compound	symmetry	system	functional	result
HfNi2Pt	Cmcm	neutral Ni vacancy	r2SCAN	total magnetic moment change ΔM upon vacancy formation 0.00 μB
pyrochlore Y₂Zr₂O₇	-	-	r2SCAN+rVV10	shear modulus G 98 GPa; Young's modulus 248 GPa
BiMg₂VO₆ (bismuth magnesium vanadium oxide)	#63	-	r2SCAN	self-trapped hole (STH) level above E_v 1.94 eV; hole self-trapping energy 0.39 eV
NaV8S10	Pm	-	r2SCAN	bulk modulus B_0 57 GPa